Calculated properties

Task: estimate the LDA result for tetragonal TiCu4Te4 [I-42m, #121] (+1.5% [110] uniaxial strain, lateral dimensions fixed).
Answer: calculated bandgap 0.90 eV